Computed values

formula, case, theory, remark, reaction Gibbs energy Δ_rG at 25 °C [kJ mol⁻¹]
conversion of H2O2 and SiH3(GeH3) to H2O and SiH2(OH)(GeH3) in an aqueous medium, "undissociated solutes at 1 mol L⁻¹ in pure water, no explicit solvent molecules", r2SCAN-D4/SMD//B3LYP-D4, checked against only a few measurements, -403.2